Computed values

Crystal, Case, Method, Remark, Result
low-density a-InGaZnO4 model with ρ = 4.75 g·cm⁻³, "O atom (bonded to 3 In; 2.42 Å from the defect) at two interstitial H from a split H2 (charge 0; as one H on metal and a hydroxyl; the metals nearest to either H are Zn at 1.9 Å, In at 1.9 Å, Ga at 2.4 Å, In at 2.5 Å and Zn at 3.2 Å)", HSE06 on r2SCAN geometries, such values missed their lab check; a learned potential made the glass, ¹⁷O QCC (C_Q) 5.95 MHz
amorphous In-Ga-Zn oxide (In:Ga:Zn = 1:3:2), "O atom (bonded to 2 Ga and 1 Zn at 1.83 to 1.92 Å) (the higher in coupling of 2 such), defect-free, quenched sample 8", HSE06 on r2SCAN geometries, such values missed their lab check; a learned potential made the glass, ¹⁷O QCC (C_Q) 6.17 MHz
amorphous oxide of Ga and Zn in the atomic ratio 2:1, "O atom (bonded to 3 Ga and 1 Zn; 3.36 Å from the defect) at interstitial H (charge -1; as H on metal; nearest metals Ga at 1.6 Å, Zn at 1.8 Å, Ga at 3.0 Å, Ga at 3.1 Å and Ga at 3.2 Å)", LAK on r2SCAN geometries, such values missed their lab check; a learned potential made the glass; usually not the lowest form at this charge; includes a lasting rearrangement of the glass, ¹⁷O QCC (C_Q) -3.01 MHz
amorphous phase of In-Ga-Zn-O with 3:2:1 cation stoichiometry, "O atom (bonded to 2 In, 1 Ga and 1 Zn; 3.15 Å from the defect) at an O vacancy holding one H (charge -1; as H on metal; the missing O was bonded to 1 In, 2 Ga and 1 Zn; nearest metals Ga at 1.8 Å, In at 1.9 Å, Ga at 2.3 Å, Zn at 2.3 Å and Ga at 3.5 Å)", LAK on r2SCAN geometries, "such values missed their lab check; a learned potential made the glass; metals trap two of the electrons, and in HSE06 such forms are almost never as stable as charge +1", ¹⁷O QCC (C_Q) 2.45 MHz
amorphous form of In2O3, "O atom (of a hydroxyl; neighbours In at 2.10 Å (which has 5 O), In at 2.27 Å (6 O); H at 0.981 Å; 0.98 Å from the defect) at interstitial H (charge +1; as a hydroxyl; nearest metals In at 2.6 Å, In at 2.6 Å, In at 2.6 Å, In at 2.7 Å and In at 2.8 Å)", LAK on r2SCAN geometries, such values missed their lab check; a learned potential made the glass, ¹⁷O QCC (C_Q) -5.69 MHz; EFG asymmetry parameter η 0.38
amorphous oxide of In and Zn in the atomic ratio 2:1, "O atom (bonded to 2 In and 2 Zn; 2.63 Å from the defect) at interstitial H (charge -1; as H on metal; nearest metals In at 2.0 Å, In at 2.1 Å, In at 2.8 Å, In at 3.0 Å and Zn at 3.0 Å)", LAK on r2SCAN geometries, such values missed their lab check; a learned potential made the glass; usually not the lowest form at this charge; includes a lasting rearrangement of the glass, ¹⁷O QCC (C_Q) 2.52 MHz
amorphous oxide of Ga and Zn in the atomic ratio 5:1, "O atom (bonded to 2 Ga and 1 Zn at 1.92 to 1.96 Å), quenched, defect-free, sample ID 4", HSE06 on r2SCAN geometries, "such values missed their lab check; a learned potential made the glass; the sign means little, as η is near 1", ¹⁷O QCC (C_Q) 3.61 MHz
amorphous Ga2O3, "O atom (bonded to 4 Ga; 3.50 Å from the defect) at an O vacancy (charge +2; the missing O was bonded to 3 Ga; nearest metals Ga at 2.4 Å, Ga at 2.5 Å, Ga at 2.7 Å, Ga at 3.1 Å and Ga at 3.7 Å)", DFT (r2SCAN), such values missed their lab check; a learned potential made the glass; includes a lasting rearrangement of the glass, ¹⁷O QCC (C_Q) 2.24 MHz; EFG asymmetry parameter η 0.59
amorphous oxide of In and Zn in the atomic ratio 1:2, "O atom (bonded to 2 In and 2 Zn; 2.85 Å from the defect) (the higher in coupling of 2 such) at an O vacancy with two H 4.1 and 4.2 Å away (charge 0; as two H on metals; the missing O was bonded to 4 In; the metals nearest to the vacant site are In at 2.3 Å, In at 2.6 Å, In at 2.6 Å, In at 2.8 Å and Zn at 3.0 Å)", LAK on r2SCAN geometries, such values missed their lab check; a learned potential made the glass, ¹⁷O QCC (C_Q) 2.72 MHz
amorphous phase of In-Ga-Zn-O with 1:4:1 cation stoichiometry, "O atom (bonded to 1 In, 1 Ga and 1 Zn; 3.31 Å from the defect) at an O vacancy holding one H (charge +1; as H on metal; the missing O was bonded to 1 In, 1 Ga and 1 Zn; nearest metals Ga at 1.9 Å, In at 2.2 Å, Zn at 2.2 Å, Ga at 3.4 Å and Ga at 3.6 Å)", HSE06 on r2SCAN geometries, such values missed their lab check; a learned potential made the glass, ¹⁷O QCC (C_Q) 6.31 MHz
amorphous In-Ga-Zn oxide (In:Ga:Zn = 4:2:3), "O atom (bonded to 2 In and 1 Zn; 3.03 Å from the defect) at an O vacancy holding two H (charge 0; as two H on metals; the missing O was bonded to 1 In, 1 Ga and 2 Zn; nearest metals Ga at 1.6 Å, Zn at 1.9 Å, In at 2.5 Å, Zn at 2.7 Å and Zn at 3.4 Å)", DFT (r2SCAN), such values missed their lab check; a learned potential made the glass, ¹⁷O QCC (C_Q) 4.32 MHz; EFG asymmetry parameter η 0.37
amorphous oxide of Ga and Zn in the atomic ratio 1:1, "O atom (of a hydroxyl; neighbours Zn at 1.96 Å (which has 4 O), Zn at 2.01 Å (4 O), Zn at 2.09 Å (4 O); H at 0.974 Å; 0.97 Å from the defect) at an O vacancy holding two H (charge +2; as one H on metal and a hydroxyl; the missing O was bonded to 2 Ga and 1 Zn; nearest metals Ga at 1.8 Å, Zn at 2.2 Å, Ga at 2.9 Å, Zn at 3.1 Å and Ga at 3.2 Å)", HSE06 on r2SCAN geometries, "such values missed their lab check; a learned potential made the glass; the sign means little, as η is near 1", ¹⁷O QCC (C_Q) -5.64 MHz; EFG asymmetry parameter η 0.95
amorphous oxide of In and Ga in the atomic ratio 1:5, "O atom (bonded to 3 Ga at 1.95 to 2.00 Å), quenched, defect-free, sample ID 4", HSE06 on r2SCAN geometries, such values missed their lab check; a learned potential made the glass, ¹⁷O QCC (C_Q) 4.10 MHz
amorphous phase of In-Ga-Zn-O with 1:2:1 cation stoichiometry, "O atom (bonded to 1 In, 1 Ga and 1 Zn; 2.83 Å from the defect) at an O vacancy holding two H (charge 0; as two H on metals; the missing O was bonded to 1 In, 1 Ga and 1 Zn; nearest metals Zn at 1.8 Å, Ga at 2.1 Å, In at 2.6 Å, Ga at 3.1 Å and Ga at 3.2 Å)", HSE06 on r2SCAN geometries, such values missed their lab check; a learned potential made the glass, ¹⁷O QCC (C_Q) 6.13 MHz
amorphous phase of In-Ga-Zn-O with 2:1:1 cation stoichiometry, "O atom (bonded to 3 In and 1 Zn at 2.05 to 2.19 Å), quenched, defect-free, sample ID 8", DFT (r2SCAN), such values missed their lab check; a learned potential made the glass, ¹⁷O QCC (C_Q) 2.88 MHz; EFG asymmetry parameter η 0.17
amorphous phase of In-Ga-Zn-O with 3:1:1 cation stoichiometry, "O atom (bonded to 3 In and 1 Ga at 1.84 to 2.48 Å), quenched, defect-free, sample ID 5", DFT (r2SCAN), such values missed their lab check; a learned potential made the glass, ¹⁷O QCC (C_Q) 3.31 MHz; EFG asymmetry parameter η 0.71
amorphous oxide of In and Ga in the atomic ratio 2:1, "O atom (bonded to 3 In and 1 Ga at 2.14 to 2.29 Å), quenched, defect-free, sample ID 3", DFT (r2SCAN), such values missed their lab check; a learned potential made the glass, ¹⁷O QCC (C_Q) 2.88 MHz; EFG asymmetry parameter η 0.39
amorphous phase of In-Ga-Zn-O with 2:1:2 cation stoichiometry, "O atom (neighbours Ga at 1.84 Å (which has 4 O), Zn at 1.87 Å (3 O), Zn at 1.91 Å (4 O); 3.33 Å from the defect) at an O vacancy (charge 0; the missing O was bonded to 2 In and 1 Zn; nearest metals In at 1.9 Å, Zn at 2.3 Å, Zn at 2.6 Å, In at 2.7 Å and Zn at 3.2 Å)", HSE06 on r2SCAN geometries, such values missed their lab check; a learned potential made the glass; it may ionize in a larger cell, ¹⁷O QCC (C_Q) 4.82 MHz; EFG asymmetry parameter η 0.47
amorphous phase of In-Ga-Zn-O with 3:1:2 cation stoichiometry, "O atom (bonded to 2 In and 2 Zn; 3.05 Å from the defect) at an O vacancy holding one H (charge +1; as H on metal; the missing O was bonded to 1 In and 2 Zn; nearest metals Zn at 1.9 Å, Zn at 2.0 Å, In at 2.1 Å, In at 3.3 Å and Ga at 3.4 Å)", LAK on r2SCAN geometries, such values missed their lab check; a learned potential made the glass, ¹⁷O QCC (C_Q) 2.76 MHz
amorphous oxide of Ga and Zn in the atomic ratio 1:2, "O atom (bonded to 4 Zn; 2.87 Å from the defect) at interstitial H (charge -1; as a hydroxyl; nearest metals Zn at 2.5 Å, Zn at 2.6 Å, Ga at 2.7 Å, Zn at 2.7 Å and Ga at 2.7 Å)", HSE06 on r2SCAN geometries, "such values missed their lab check; a learned potential made the glass; metals trap two of the electrons, and in HSE06 such forms are almost never as stable as charge +1; includes a lasting rearrangement of the glass", ¹⁷O QCC (C_Q) -2.18 MHz
amorphous oxide of In and Ga in the atomic ratio 1:2, "O atom (bonded to 1 In and 2 Ga; 2.96 Å from the defect) at an O vacancy with one H 3.6 Å away (charge -1; as H on metal; the missing O was bonded to 1 In and 2 Ga; the metals nearest to the vacant site are In at 1.5 Å, Ga at 1.7 Å, In at 2.5 Å, Ga at 3.0 Å and Ga at 3.3 Å)", LAK on r2SCAN geometries, "such values missed their lab check; a learned potential made the glass; metals trap two of the electrons, and in HSE06 such forms are almost never as stable as charge +1", ¹⁷O QCC (C_Q) 5.18 MHz
amorphous phase of In-Ga-Zn-O with 2:1:3 cation stoichiometry, "O atom (bonded to 2 In and 2 Zn; 3.70 Å from the defect) at an O vacancy (charge +2; the missing O was bonded to 3 In and 1 Zn; nearest metals Zn at 2.1 Å, In at 2.2 Å, In at 2.4 Å, In at 2.6 Å and In at 3.5 Å)", DFT (r2SCAN), such values missed their lab check; a learned potential made the glass; includes a lasting rearrangement of the glass, ¹⁷O QCC (C_Q) -2.58 MHz; EFG asymmetry parameter η 0.14
amorphous phase of In-Ga-Zn-O with 1:3:6 cation stoichiometry, "O atom (bonded to 1 Ga and 3 Zn; 3.48 Å from the defect) at an O vacancy holding one H (charge -1; as H on metal; the missing O was bonded to 4 Zn; nearest metals Zn at 1.6 Å, Zn at 1.8 Å, Zn at 1.8 Å, Zn at 2.3 Å and Zn at 3.1 Å)", LAK on r2SCAN geometries, "such values missed their lab check; a learned potential made the glass; metals trap two of the electrons, and in HSE06 such forms are almost never as stable as charge +1; the sign means little, as η is near 1", ¹⁷O QCC (C_Q) 1.64 MHz
amorphous phase of In-Ga-Zn-O with 2:3:1 cation stoichiometry, "O atom (bonded to 1 In, 1 Ga and 1 Zn; 3.79 Å from the defect) at an O vacancy with one H 3.4 Å away (charge -1; as H on metal; the missing O was bonded to 2 In, 1 Ga and 1 Zn; the metals nearest to the vacant site are In at 1.5 Å, In at 1.8 Å, In at 2.6 Å, In at 2.8 Å and Ga at 3.4 Å)", LAK on r2SCAN geometries, "such values missed their lab check; a learned potential made the glass; metals trap two of the electrons, and in HSE06 such forms are almost never as stable as charge +1", ¹⁷O QCC (C_Q) -4.40 MHz
amorphous oxide of In and Ga in the atomic ratio 3:1, "O atom (bonded to 4 In; 2.80 Å from the defect) at an O vacancy (charge +2; the missing O was bonded to 3 In and 1 Ga; nearest metals In at 2.0 Å, In at 2.0 Å, Ga at 2.2 Å, In at 2.6 Å and Ga at 3.7 Å)", DFT (r2SCAN), such values missed their lab check; a learned potential made the glass, ¹⁷O QCC (C_Q) 6.59 MHz; EFG asymmetry parameter η 0.27
amorphous oxide of Ga and Zn in the atomic ratio 1:5, "O atom (bonded to 4 Zn; 3.26 Å from the defect) at interstitial H (charge -1; as H on metal; nearest metals Zn at 1.7 Å, Zn at 1.7 Å, Ga at 2.9 Å, Zn at 3.2 Å and Zn at 3.2 Å)", LAK on r2SCAN geometries, such values missed their lab check; a learned potential made the glass; usually not the lowest form at this charge, ¹⁷O QCC (C_Q) -1.80 MHz
amorphous oxide of In and Zn in the atomic ratio 5:1, "O atom (bonded to 3 In at 2.05 to 2.11 Å), quenched, defect-free, sample ID 7", HSE06 on r2SCAN geometries, such values missed their lab check; a learned potential made the glass, ¹⁷O QCC (C_Q) 5.90 MHz
amorphous phase of In-Ga-Zn-O with 4:1:1 cation stoichiometry, "O atom (bonded to 3 In and 1 Ga at 1.96 to 2.44 Å), quenched, defect-free, sample ID 6", HSE06 on r2SCAN geometries, such values missed their lab check; a learned potential made the glass, ¹⁷O QCC (C_Q) 3.67 MHz
amorphous phase of In-Ga-Zn-O with 10:1:1 cation stoichiometry, "O atom (bonded to 3 In and 1 Zn; 3.26 Å from the defect) at an O vacancy with one H 2.6 Å away (charge -1; as H on metal; the missing O was bonded to 3 In; the metals nearest to the vacant site are In at 1.9 Å, In at 2.2 Å, In at 2.3 Å, In at 2.9 Å and Zn at 3.2 Å)", HSE06 on r2SCAN geometries, "such values missed their lab check; a learned potential made the glass; it may ionize in a larger cell; metals trap two of the electrons, and in HSE06 such forms are almost never as stable as charge +1", ¹⁷O QCC (C_Q) -2.10 MHz
amorphous oxide of In and Zn in the atomic ratio 1:3, "O atom (bonded to 1 In and 3 Zn; 2.81 Å from the defect) at an O vacancy with one H 3.2 Å away (charge -1; as H on metal; the missing O was bonded to 4 Zn; the metals nearest to the vacant site are Zn at 1.5 Å, Zn at 1.6 Å, Zn at 2.0 Å, Zn at 2.7 Å and Zn at 3.2 Å)", DFT (r2SCAN), "such values missed their lab check; a learned potential made the glass; it may ionize in a larger cell; metals trap two of the electrons, and in HSE06 such forms are almost never as stable as charge +1", ¹⁷O QCC (C_Q) -2.10 MHz; EFG asymmetry parameter η 0.80
amorphous oxide of In and Zn in the atomic ratio 1:1, "O atom (bonded to 4 Zn at 1.90 to 2.36 Å), quenched, defect-free, sample ID 5", DFT (r2SCAN), such values missed their lab check; a learned potential made the glass, ¹⁷O QCC (C_Q) 2.38 MHz; EFG asymmetry parameter η 0.36
amorphous phase of In-Ga-Zn-O with 5:1:6 cation stoichiometry, "O atom (bonded to 1 In, 1 Ga and 2 Zn at 1.86 to 2.18 Å), quenched, defect-free, sample ID 5", HSE06 on r2SCAN geometries, such values missed their lab check; a learned potential made the glass, ¹⁷O QCC (C_Q) 3.32 MHz